Computed values

We ran r²SCAN on lead titanium oxide (PbTi$_{2}$O$_{5}$) (Pbam) and found that its ρ is 6.24 g/cc, its E$_{compound}$ − E$_{competing}$ phases is 29 meV per atom and its E$_{coh}$ is 6.11 eV atom⁻¹.

When HfTaCN (P4/mmm) is calculated with linear response in r2SCAN, the electron-phonon coupling constant is 0.97.

We ran Boltzmann equation in r2SCAN on sulvanite-type copper tantalum selenide (temperature: 300) and found that its isotropic average of the lattice thermal conductivity tensor at 300 K (Boltzmann transport, r2SCAN meta-GGA) is 5.66 W/m-K, its smallest eigenvalue of the κ$_{L}$ tensor at 300 K (r2SCAN-BTE) is 5.66 W/m-K, its κ$_{L}$,max/κ$_{L}$,min at 300 K (r2SCAN, BTE) is 1.00, its mean phonon Γ/ω at 300 K (r2SCAN BTE) is 1.94 % and its fraction of the phonon thermal conductivity carried by interband tunneling at 300 K (r2SCAN BTE) is 1.65 %.

When YBiAl2O6 (Pmn21) is calculated with r²SCAN, the ρ is 7.07 g/cc and the E$_{coh}$ is 6.00 eV atom⁻¹.

We ran GGA-PBEsol on CaTm5MgS8 (Immm) and found that its volume per atom is 20.4 Å3/atom.

We ran GGA-PBEsol on lanthanum aluminum iodide (La$_{2}$AlI$_{3}$) (P$\bar{3}$m1) and found that its modulus of rigidity (G) is 10 GPa and its elastic modulus is 24 GPa.

When a (110) slab of Rb$_{2}$AsTe$_{2}$ (C2/m) is calculated with r²SCAN, the E$_{vac}$ − E$_{VBM}$ is 3.68 eV.

We ran r2SCANh on HgAsP (Pna2$_{1}$) (remark: without LO-TO splitting) and found that its highest Γ-point phonon frequency is 382 cm⁻¹.